ZnZr3C (No. 63) by r²SCAN → shear modulus G 77 GPa, tensile modulus 192 GPa